First-principles data

[r2SCAN+U] CoF₆Zr in R3̄m, (011̄2) face, top layer half a plane of F, then CoZrF₄: local magnetic moment of the topmost Co atoms = 2.62 μB
[r2SCAN+U] LaMoO4 in Cmcm, (100) surface, ending in half a plane of LaMoO4 over LaMoO4: local magnetic moment of the topmost Mo atoms = 0.40 μB
[r²SCAN] AuEu₂Ge₃ in Fmmm, (010) face, top layer half a plane of Eu, then AuGe₃: local magnetic moment of the topmost Eu atoms = 6.90 μB
[r²SCAN] NpAsS in P21/m, (001) surface, ending in S over Np: local magnetic moment of the topmost Np atoms = 3.66 μB
[r²SCAN] Al₄Ti₂Zr in I4/mmm, (101) face, top layer 2 Al, then Ti: local magnetic moment of the topmost Ti atoms = 0.70 μB
[r²SCAN] EuSn₃ in Pm3̄m, (111) face, top layer EuSn₃, then EuSn₃: local magnetic moment of the topmost Eu atoms = 6.86 μB
[r²SCAN] Co3Ni7 in C2/m, (11-2) surface, ending in Co3Ni7 over Co3Ni7: local magnetic moment of the topmost Co atoms = 2.05 μB, local magnetic moment of the topmost Ni atoms = 0.83 μB
[r2SCAN+U] Fe₇O₂₄P₆ in P1̄, (011̄) face, top layer O (out of FeO), then half a plane of O, Fe (out of FeO) and PO₂: local magnetic moment of the topmost Fe atoms = 3.38 μB
[r2SCAN+U] BaF₆Mo in P1̄, (011̄) face, top layer F, then F, F and BaMo: local magnetic moment of the topmost Mo atoms = 1.07 μB
[r²SCAN] NdCr4Al8 in I4/mmm, (110) surface, ending in half a plane of Cr over 2 Al (remark: 4f moments left out): local magnetic moment of the topmost Cr atoms = 3.45 μB
[r2SCAN+U] CaFe₂O₁₄P₄ in P1̄, (001) face, top layer half a plane of CaFe, then O: local magnetic moment of the topmost Fe atoms = 3.82 μB
[r²SCAN] GdRhIn2 in Cmcm, (100) surface, ending in GdRhIn2 over GdRhIn2: local magnetic moment of the topmost Gd atoms = 7.08 μB